Simulation summary

interstitial H2O (molecular or as 2 OH) in low-density amorphous InGaZnO₄ (ρ = 5.53 g/cm³), at a site beside a void where it rests at charge 0 as two hydroxyls, with O bonded to In at 2.14 Å, In at 2.21 Å, In at 2.26 Å, and O bonded to In at 2.14 Å, In at 2.20 Å
functional: r²SCAN
remark: a learned potential made the glass; not checked against measurements, and a related check on crystals missed; one site in one model; includes a lasting rearrangement of the glass
reaction energy for dissociation of the molecule into two hydroxyls: -0.58 eV